* the reaction CH2OH* → HCHO* + H* on Al-terminated D023-ZrAl3(110): harmonic transition-state theory on RPBE//rev-vdW-DF2 log10 of the forward rate coefficient in s⁻¹ at 200 °C 4.5, log10 of the forward rate coefficient in s⁻¹ at 300 °C 5.9, log10 of the forward rate coefficient in s⁻¹ at 400 °C 6.9, log10 of the reverse reaction rate per site in s⁻¹ at unit coverages and 300 °C 1.8
* amorphous InZnO_x (In/Zn = 1/2), Zn atom (bonded to 4 O at 1.93 to 2.13 Å), sample 5, generated by quenching, no defect introduced: HSE06 on r²SCAN geometries (remark: such values missed their lab check; a learned potential made the glass) nuclear quadrupole coupling constant C_Q of ⁶⁷Zn 25.3 MHz